Calculated properties

When triclinic Na2Ce2TiSiO6(CO3)2 [P-1] is calculated with r²SCAN+U, the m_e* (DOS) is 7.7 m0, the effective density of states for electrons at room temperature is 5.4e+20 cm^-3, the ΔE to next CB (same spin) is 0.01 eV, the ΔE from CBM to opposite-spin CBM is 0.02 eV, the hole density-of-states effective mass is 25 m0 and the valence-band effective DOS at room temperature is 3.2e+21 cm^-3. When monoclinic Co2TaTe3 [P21/m] is calculated with r²SCAN+rVV10, the orbital-resolved DOS at E_F for Co 3d (eV⁻¹ per Co atom) is 0.40, the orbital-resolved DOS at E_F for Ta 5d (eV⁻¹ per Ta atom) is 0.25, the orbital-resolved DOS at E_F for Te 5s (eV⁻¹ per Te atom) is 0.004 and the orbital-resolved DOS at E_F for Te 5p (eV⁻¹ per Te atom) is 0.12.